{"compound": "francium cesium palladium bromide FrCsPdBr₄", "space_group": "C2/m", "method": "r2SCAN+rVV10", "formation energy [eV/atom]": -1.4}
{"compound": "nickel hafnium fluoride NiHfF₆", "space_group": "R3̄", "method": "r2SCAN+U", "volume [Å³/atom]": 14}
{"compound": "Be₄F₆O", "space_group": "R3", "method": "PBE", "computed least direct gap [eV]": 8.40}
{"compound": "TbRu2Si2", "space_group": "I4/mmm", "method": "PBE", "bulk modulus [GPa]": 151}
{"compound": "yttrium manganese palladium silicide Y₂MnPd₃Si₄", "space_group": "P4̄m2", "method": "r2SCAN", "net magnetic moment [μB/atom]": 0.0}
{"compound": "strontium indium arsenide Sr₃In₂As₄", "space_group": "Pnnm", "method": "r2SCAN+rVV10", "formation energy [eV/atom]": -1.1}
{"compound": "Fe₄H₁₀Mg₇O₁₈", "space_group": "P3m1", "method": "r2SCAN+rVV10", "remark": "the magnetic order is undecided", "largest atomic moment [μB]": 3.87, "magnetisation [T]": 0.17, "lead of parallel spins over the best other order [meV per magnetic atom]": -107}
{"compound": "LuAgTe2", "space_group": "P-421m", "method": "r2SCAN+rVV10", "formation energy [eV/atom]": -1.0}
{"compound": "TaOsGe", "space_group": "F-43m", "method": "PBE", "volume [Å³/atom]": 18}
{"compound": "cesium calcium hydride Cs₂CaH₄", "space_group": "I4/mmm", "method": "r2SCAN", "net magnetic moment [μB/atom]": 0.0}
{"compound": "ClCs₂Cu₄F₁₁", "space_group": "P2₁", "method": "r2SCAN", "net magnetic moment [μB/atom]": 0.0}
{"compound": "lanthanum manganese rhodium oxide LaMn₃Rh₄O₁₂", "space_group": "Im3̄", "method": "PBE", "density [g/cm³]": 6.95, "energy above competing phases [meV/atom]": 82, "cohesive energy [eV/atom]": 5.22}